reaction MoO2(acac)2(g) + 1/3 (CH3)2NNH2(g) → Mo(s) + 1/3 CH3NCH2(g) + 11/3 CH3CHO(g) + 1/3 HCN(g) + 7/3 CO(g), acac: acetylacetonate / RPBE//rev-vdW-DF2 (remark: this method missed its lab check, putting depositions too far uphill) / ΔE_elec of reaction 4.86 eV / reaction Gibbs energy at 200 °C with all gaseous species at partial pressures of 1 bar 0.08 eV / reaction Gibbs energy at 300 °C with all gaseous species at partial pressures of 1 bar -0.81 eV / reaction Gibbs energy at 400 °C with all gaseous species at partial pressures of 1 bar -1.69 eV